Simulation summary

[r2SCAN meta-GGA] La4Sb3O4 (Amm2): imaginary part of the dielectric constant due to interband transitions at 3 eV = 5.8, imaginary part of the dielectric constant due to interband transitions at 5 eV = 5.6